Computed values

MACE-MPA-0 (machine-learned potential) run on Au2HgSiS3Se (Cm) (remark: doubtful: it relaxed to a cell whose proportions differ from the given one's by over 8%) finished: volume = 25.2 A^3/atom
PBEsol run on Zr2Co3Ni (R-3m), (10-10) biaxial strain, ε = +1.5% finished: volume = 13.4 A^3/atom
PET-OMAD-S (machine-learned potential) run on CaPdSn2 (Pnma) finished: volume = 22.7 A^3/atom
r2SCAN run on CePtSi (I41md), at 1.5 GPa finished: volume = 20.5 A^3/atom